DFT results

Task: estimate the PBEsol+DMFT result for a neutral missing Pd atom (V_Pd) in CrPt₄PdP (P4/mmm, tetragonal) (28-atom supercell).
Answer: largest lasting moment of a d shell in the paramagnet 3.790 μB and largest instantaneous moment of a d shell 3.973 μB